Q: What does r2SCAN give for a neutral Cu-on-Pt antisite (next to 2 Cu and 10 Pt) in Pt3Cu (space group Cmmm) (32-atom cell)?
A: The mean outward relaxation of the nearest neighbours around the defect is -0.029 angstrom and the largest displacement magnitude among host-lattice atoms is 0.033 angstrom.

Q: What does r2SCAN give for a neutral La vacancy in LaCoAs$_{2}$ (space group P4/nmm) (32-atom cell)?
A: The mean outward relaxation of the nearest neighbours around the defect is -0.054 angstrom and the largest displacement magnitude among host-lattice atoms is 0.203 angstrom.

Task: estimate the r2SCAN result for a neutral Y vacancy (site 1 of 2) in Y$_{6}$InTe$_{5}$ (space group C2/m) (36-atom cell).
Answer: mean outward relaxation of the nearest neighbours around the defect -0.023 angstrom and largest displacement magnitude among host-lattice atoms 0.119 angstrom

Task: estimate the r2SCAN result for a neutral N vacancy (next to 2 Ga and 2 In) in In$_{2}$GaN$_{3}$ (space group C222$_{1}$) (24-atom cell).
Answer: mean outward relaxation of the nearest neighbours around the defect 0.028 angstrom and largest displacement magnitude among host-lattice atoms 0.266 angstrom

Task: estimate the r2SCAN result for a neutral Ga vacancy in CuInGa$_{4}$O$_{8}$ (space group F$\bar{4}$3m) (28-atom cell).
Answer: mean outward relaxation of the nearest neighbours around the defect 0.218 angstrom and largest displacement magnitude among host-lattice atoms 0.334 angstrom

Q: What does r2SCAN give for a neutral Se vacancy (site 2 of 2) in ordered CdSe$_{0.75}$Te$_{0.25}$ (space group Amm2) (32-atom cell)?
A: The mean outward relaxation of the nearest neighbours around the defect is -0.231 angstrom and the largest displacement magnitude among host-lattice atoms is 0.883 angstrom.

Q: What does r2SCAN give for a neutral Ga-on-Al antisite (site 1 of 2) in In3GaAl2As6 (space group Cm) (36-atom cell)?
A: The mean outward relaxation of the nearest neighbours around the defect is 0.003 angstrom and the largest displacement magnitude among host-lattice atoms is 0.006 angstrom.

Q: What does r2SCAN give for a neutral B vacancy (site 2 of 2) in Rh$_{6}$B$_{2}$Sn$_{3}$Bi$_{2}$ (space group P$\bar{6}$2m) (26-atom cell)?
A: The mean outward relaxation of the nearest neighbours around the defect is 0.036 angstrom and the largest displacement magnitude among host-lattice atoms is 0.127 angstrom.

Q: What does r2SCAN give for a neutral Se vacancy in ordered Rb$_{2}$Se$_{0.5}$Te$_{0.5}$ (space group R$\bar{3}$m) (24-atom cell)?
A: The mean outward relaxation of the nearest neighbours around the defect is 0.139 angstrom and the largest displacement magnitude among host-lattice atoms is 0.170 angstrom.

Q: What does r2SCAN give for a neutral Rh vacancy (next to 10 Rh and 2 Ru) in RuRh7 (space group Fm-3m) (32-atom cell)?
A: The mean outward relaxation of the nearest neighbours around the defect is -0.018 angstrom and the largest displacement magnitude among host-lattice atoms is 0.029 angstrom.

Q: What does r2SCAN give for a neutral S vacancy (site 3 of 4) in Y$_{2}$MnS$_{4}$ (space group Cmc2$_{1}$) (28-atom cell) (remark: not the ground state)?
A: The mean outward relaxation of the nearest neighbours around the defect is 0.123 angstrom and the largest displacement magnitude among host-lattice atoms is 0.174 angstrom.

Task: estimate the r2SCAN result for a neutral Ti vacancy in ordered Hf$_{0.5}$Ti$_{0.5}$Al$_{2}$ (space group F$\bar{4}$3m) (48-atom cell).
Answer: mean outward relaxation of the nearest neighbours around the defect 0.024 angstrom and largest displacement magnitude among host-lattice atoms 0.037 angstrom

Q: What does r2SCAN give for a neutral Sn vacancy (site 5 of 5) in Au$_{6}$AgSn$_{5}$ (space group Pm) (24-atom cell)?
A: The mean outward relaxation of the nearest neighbours around the defect is 0.026 angstrom and the largest displacement magnitude among host-lattice atoms is 0.194 angstrom.

Q: What does r2SCAN give for a neutral Zn vacancy (site 2 of 4) in Hf$_{3}$CuZn$_{8}$ (space group Cm) (36-atom cell)?
A: The mean outward relaxation of the nearest neighbours around the defect is -0.118 angstrom and the largest displacement magnitude among host-lattice atoms is 0.147 angstrom.

Task: estimate the r2SCAN result for a neutral Ti vacancy (site 3 of 3) in W$_{3}$Ti$_{5}$Si$_{8}$ (space group Pmm2) (32-atom cell).
Answer: mean outward relaxation of the nearest neighbours around the defect -0.081 angstrom and largest displacement magnitude among host-lattice atoms 0.184 angstrom

Q: What does r2SCAN give for a neutral Ga vacancy (site 1 of 5) in Ga5Al3P8 (space group Cm) (32-atom cell)?
A: The mean outward relaxation of the nearest neighbours around the defect is -0.010 angstrom and the largest displacement magnitude among host-lattice atoms is 0.029 angstrom.

Q: What does HSE06 give for a neutral N vacancy (site 2 of 8) in ordered Sc$_{0.375}$In$_{0.125}$Al$_{0.5}$N (space group Pm) (48-atom cell)?
A: The mean outward relaxation of the nearest neighbours around the defect is -0.017 angstrom and the largest displacement magnitude among host-lattice atoms is 0.081 angstrom.

Q: What does r2SCAN give for a neutral As vacancy (5-fold site) in CsMgInAs2 (space group C2/m) (30-atom cell)?
A: The mean outward relaxation of the nearest neighbours around the defect is -0.062 angstrom and the largest displacement magnitude among host-lattice atoms is 0.402 angstrom.

Q: What does HSE06 give for a neutral S-on-P antisite in TlPS3 (space group Immm) (40-atom cell)?
A: The mean outward relaxation of the nearest neighbours around the defect is 0.102 angstrom and the largest displacement magnitude among host-lattice atoms is 0.409 angstrom.

Task: estimate the r²SCAN+D3(BJ) result for a neutral Sb vacancy (site 3 of 4) in ordered Sb$_{2}$S$_{0.5}$Se$_{1.5}$Te (space group Cm) (30-atom cell).
Answer: mean outward relaxation of the nearest neighbours around the defect 0.084 angstrom and largest displacement magnitude among host-lattice atoms 0.241 angstrom

Q: What does r2SCAN give for a neutral Pb vacancy (site 2 of 3) in MgPb3Se2Te2 (space group R3m) (32-atom cell)?
A: The mean outward relaxation of the nearest neighbours around the defect is 0.036 angstrom and the largest displacement magnitude among host-lattice atoms is 0.193 angstrom.

Q: What does r²SCAN+rVV10 give for a neutral Se vacancy (site 3 of 3) in ordered PtSe$_{1.5}$Te$_{0.5}$ (space group P2/m) (24-atom cell)?
A: The mean outward relaxation of the nearest neighbours around the defect is 0.116 angstrom and the largest displacement magnitude among host-lattice atoms is 0.233 angstrom.

Task: estimate the PBEsol result for a neutral Si-on-Mg antisite in MgCe$_{2}$Si$_{2}$ (space group P4/mbm) (30-atom cell).
Answer: mean outward relaxation of the nearest neighbours around the defect 0.041 angstrom and largest displacement magnitude among host-lattice atoms 0.141 angstrom

Task: estimate the rVV10 result for a neutral Sn vacancy in Hf$_{2}$ZrSn$_{2}$Se$_{10}$ (space group P$\bar{1}$) (30-atom cell).
Answer: mean outward relaxation of the nearest neighbours around the defect -0.180 angstrom and largest displacement magnitude among host-lattice atoms 0.961 angstrom

Task: estimate the r2SCAN result for a neutral Sc vacancy in Sc$_{2}$PdGa$_{3}$ (space group P6$_{3}$/mmc) (36-atom cell).
Answer: mean outward relaxation of the nearest neighbours around the defect -0.025 angstrom and largest displacement magnitude among host-lattice atoms 0.266 angstrom

Q: What does r2SCAN give for a neutral Ag vacancy (site 3 of 5) in Ag$_{12}$Zn$_{3}$Ga (space group P4/mmm) (32-atom cell)?
A: The mean outward relaxation of the nearest neighbours around the defect is -0.057 angstrom and the largest displacement magnitude among host-lattice atoms is 0.099 angstrom.

Q: What does r2SCAN give for a neutral As vacancy (site 3 of 8) in GaAl3As4 (space group Cm) (32-atom cell)?
A: The mean outward relaxation of the nearest neighbours around the defect is -0.157 angstrom and the largest displacement magnitude among host-lattice atoms is 0.568 angstrom.

Task: estimate the r2SCAN result for a neutral Cu vacancy in Sr$_{2}$CaCu$_{2}$ (space group P4/mbm) (30-atom cell).
Answer: mean outward relaxation of the nearest neighbours around the defect 0.258 angstrom and largest displacement magnitude among host-lattice atoms 0.258 angstrom

Q: What does r2SCAN give for a neutral Na vacancy in FrNa$_{2}$SbS$_{4}$ (space group I$\bar{4}$2m) (32-atom cell)?
A: The mean outward relaxation of the nearest neighbours around the defect is 0.128 angstrom and the largest displacement magnitude among host-lattice atoms is 0.159 angstrom.

Q: What does r2SCAN give for a neutral Ru-on-Mo antisite (site 2 of 2) in NbMo$_{2}$RuN$_{4}$ (space group P3m1) (32-atom cell)?
A: The mean outward relaxation of the nearest neighbours around the defect is 0.045 angstrom and the largest displacement magnitude among host-lattice atoms is 0.242 angstrom.

Task: estimate the PBEsol result for a neutral Sr vacancy in SrPdIn (space group P31m) (27-atom cell).
Answer: mean outward relaxation of the nearest neighbours around the defect -0.040 angstrom and largest displacement magnitude among host-lattice atoms 0.201 angstrom

Task: estimate the r2SCAN result for a neutral Ir-on-Ga antisite in IrCoGa$_{2}$ (space group Fm$\bar{3}$m) (32-atom cell).
Answer: mean outward relaxation of the nearest neighbours around the defect 0.021 angstrom and largest displacement magnitude among host-lattice atoms 0.048 angstrom